Computed values

formula  symmetry  system  theory  result
Lu4SiAsSe2  I-4m2  -  PBEsol  bulk modulus 84 GPa
Ca2Al3Zr14N19  R3m  -  r²SCAN  formation energy -1.8 eV per atom
Si5C2N4  P31m  -  HSE06  formation energy -0.8 eV per atom
Ag2CuTaS4  Pmn21  (010) slab  r2SCAN+rVV10  ionization energy 5.8 eV
SiNF7  R3m  -  HSE06+D3  calculated band gap 8.4 eV
ZnGa3HfN5  R3m  -  HSE06  calculated band gap 3.2 eV
Na2S3  Pnma  -  r2SCAN+rVV10  density 2.25 g/cm³; energy above competing phases 6 meV/atom; cohesive energy 3.13 eV/atom
HgZnBe2Te4  Pmm2  -  r2SCAN+rVV10  formation energy -0.4 eV per atom